Computed values

Vacancy-assisted Zn migration in niobium carbide (NbC) in Fm3̄m, #225 (on the C sublattice, in a pair with one C vacancy) was studied in optB86b-vdW on r2SCAN geometries (remark: not checked against measurements; activation energies built on it missed their lab check), where its 3D migration barrier equals 2.70 eV and its peak energy of the highest impurity–vacancy exchange step, measured from the most strongly bound impurity–vacancy pair equals 2.70 eV.

diffusion of the interstitial F in bulk NiSi2 was studied in r2SCAN (remark: this method missed its lab check), where its activation energy for migration equals 0.98 eV.